Calculated properties

formula; system; functional; remark; Fermi level at the +1/-1 charge-state crossover, relative to the monolayer WSe2 VBM [eV]; (+1/-1) thermodynamic charge transition level referenced to the conduction-band minimum of monolayer WSe2, positive downward [eV]; +1/-1 trap level above the valence band edge of amorphous Al2O3 [eV]; trap depth below the conduction band of amorphous Al2O3, +1/-1 transition [eV]
interstitial H defect in the near-interface region of an amorphous Al2O3/monolayer WSe2 stack; 3.3 Å inside a-Al2O3 from interface 2, coordinated by 1 O (q = +1) or 2 Al (q = -1); HSE06+D3(BJ); "one site in one model; includes a wider rearrangement of the stack; this method missed its lab check"; 1.28; 0.47; 3.55; 1.89